{"formula": "anti-ThCr2Si2-type La₂BiO₂", "xc": "DFT-r2SCAN", "magnetic moment [μ_B/atom]": 0.00}
{"formula": "YAlB₄", "sg": "Pbam", "xc": "r2SCAN+rVV10", "magnetic moment [μ_B/atom]": 0.00}
{"formula": "Ti₃Re", "sg": "Fm-3m", "xc": "DFT-r2SCAN", "magnetic moment [μ_B/atom]": 0.63}
{"formula": "YTaRu₄Sn₂", "sg": "I4₁/amd", "xc": "DFT-r2SCAN", "magnetic moment [μ_B/atom]": 0.00}
{"formula": "LaSiAsP₂", "sg": "Pna2₁", "xc": "DFT-r2SCAN", "magnetic moment [μ_B/atom]": 0.00}
{"formula": "pyrochlore La₂Sn₂O₇", "xc": "DFT-r2SCAN", "magnetic moment [μ_B/atom]": 0.00}
{"formula": "Ba₈CuZnGa₂N₈", "sg": "Pmmm", "xc": "optB86b-vdW", "magnetic moment [μ_B/atom]": 0.00}
{"formula": "YScTe2", "sg": "R-3m", "xc": "DFT-r2SCAN", "magnetic moment [μ_B/atom]": 0.00}